Calculated properties

MACE-MPA-0 (machine-learned potential) predicts that RuCoCuAl [P4mm] (+4.5% shear strain between [001] and [110]) has a strain energy of 9.879 meV per atom and a τ of 5.641 GPa. PBEsol predicts that Be3Hg3SeTe5 [#156] (under uniaxial strain of +2% in the [0001] direction, other dimensions fixed) has a strain energy of 3.747 meV per atom and a uniaxial stress (tension positive) of 2.197 GPa. PBEsol gives antiperovskite Ba3SnO [#221] (uniaxial [001] strain of -1.5%) a strain energy of 1.600 meV per atom and a uniaxial stress (tension positive) of -1.047 GPa. PBEsol gives Ti6CoPt [#139] (biaxially strained by +2% in the (001) plane) a strain energy of 7.586 meV per atom and a mean in-plane stress (negative in compression) of 3.939 GPa.